NbWMo2 in P4/mmm, neutral W vacancy, 32-atom cell, from the pure elements by HSE06 (remark: doubtful: it includes the strain energy of another functional's geometry) → formation energy 5.35 eV
K2TiWN4 in #82, neutral Ti vacancy defect, relative to the pure elements, supercell of 40 atoms by HSE06 (remark: doubtful: it includes the strain energy of another functional's geometry) → formation energy 12.52 eV
CuInHf2O6 in #146, neutral Cu vacancy defect, relative to the pure elements, supercell of 70 atoms by PET-OMat-S+D3(BJ) (machine-learned potential) → formation energy -0.65 eV
Ga5N3P2 in #160, neutral Ga vacancy defect (site 2 of 5), relative to the pure elements, supercell of 30 atoms by PET-OMAD-S (machine-learned potential) → formation energy 5.13 eV